- H-covered Ge(110), reaction SnCl2(g) + H* → SnHCl2* (insertion in a surface bond) at a surface Ge atom, 1.36 nm² cell: r2SCAN+rVV10 TS distance between the Sn and Ge atoms that become bonded 2.76 Å, TS distance between the Sn and H atoms that become bonded 1.87 Å, TS bond length of the Ge–H bond that is cleaved 2.28 Å, νi(TS), lower bound 256 1/cm